SnSi4C3Ge2 in I-4m2, (100) surface, 6.9 Å film / GGA-PBEsol / density of states within about 0.2 eV of the Fermi level: 0.224 states/eV per atom
ordered PtGe0.25Si0.75 in Pm, neutral hydrogen in an interstitial position (H(i)), 32-atom supercell, referenced to the pure elements / r²SCAN / formation energy: 1.43 eV